Calculated properties

When SnO (P4/nmm) is measured, the band gap is 0.7 eV.
Q: What does vdW-DF2 give for stannous oxide [I4/m]?
A: The calculated E_gap is 1.28 eV.

Task: estimate the DFT-r2SCAN result for Sn2GeTe3 [Immm] (remark: doubtful: the gap is so narrow that the bands may be crossed or inverted).
Answer: calculated E_gap 0.08 eV

Q: What does DFT-HSE06 give for CuMoFe2Pt4 [P4/mmm]?
A: The calculated E_gap is 0.00 eV.

Q: What does DFT-HSE06 give for PbSnSe3 [Amm2] (remark: doubtful: the cells may differ in a second way, such as a distortion that only some of them made, so their differences needn't come from the stated change)?
A: The calculated E_gap is 0.00 eV.

Task: estimate the BEEF-vdW result for CrTe5 [Cmcm].
Answer: calculated E_gap 0.00 eV

Q: What does MN12-L give for SrAlB2O6 [R-3] (at 2 GPa)?
A: The calculated E_gap is 0.00 eV.

Task: estimate the GW (G₀W₀@HSE06) result for In3GaAl2Sb6 [C222].
Answer: calculated E_gap 1.06 eV

Q: What does DFT-HSE06 give for PdAu5Zn4 [Cmmm] (on the lattice of PdAu5Cu4)?
A: The calculated E_gap is 0.00 eV.

Q: What does PBEsol+DMFT give for BaFePtP2 [F222] (-4.5% uniaxial strain along [110], other dimensions held)?
A: The calculated E_gap is 0.00 eV.

Q: What does GW (G₀W₀@r²SCAN) give for Na4CdAs2 [R-3m]?
A: The calculated E_gap is 1.42 eV.

Task: estimate the EV93 result for TiRh4ZnCdAl [P4mm].
Answer: calculated E_gap 0.00 eV

Task: estimate the DFT-HSE06 result for Hf5Ti3W6 [Pm].
Answer: calculated E_gap 0.00 eV

Q: What does N12-SX give for La2PBr2 [P-3m1]?
A: The calculated E_gap is 0.00 eV.

As measured, CoPt (phase not stated) has a band gap of 0 eV (metallic, no gap).
Q: What does AM05 give for L10 CoPt (spins 120° spiral)?
A: The calculated E_gap is 0.00 eV.

Task: estimate the PBE0@PBE result for AlB5N6 [P3m1] (-2.4% biaxial strain in the (10-10) plane).
Answer: calculated E_gap 5.46 eV

Q: What does vdW-DF-C09 give for ZnB4O7 [Cmcm]?
A: The calculated E_gap is 5.70 eV.